Calculated properties

When quadruple perovskite Mn4Cu3YO12 is calculated with r²SCAN+U, the elastic modulus c11 is 356 GPa, the elastic modulus c12 is 152 GPa and the elastic modulus c44 is 112 GPa.